V2Fe3Pt3 (space group Pmmm), neutral V-on-Fe antisite (site 1 of 3), 32-atom cell | DFT-PBEsol (remark: doubtful) | near-Fermi-level density of states (DOS, window half-width ≈ 0.4 eV) 0.871 states/eV per atom | degree of spin polarisation around EF -35.06 % | net magnetic moment of the simulation cell (spin only) 12.62 Bohr magnetons | largest atomic spin magnetic moment 2.457 Bohr magnetons
ThCo9Si2 (space group I41/amd) | DFT-HSE06 | near-Fermi-level density of states (DOS, window half-width ≈ 0.4 eV) 0.341 states/eV per atom | degree of spin polarisation around EF 7.16 % | largest atomic spin magnetic moment 1.900 Bohr magnetons